First-principles data

Hf4CuP (101) surface in P4/mcc, film thickness 8.1 Å
functional: r2SCAN
mean NN distance: 2.638 Å
extent of the slab's atomic coordinates along the surface normal: 6.520 Å
minimum interatomic distance: 2.540 Å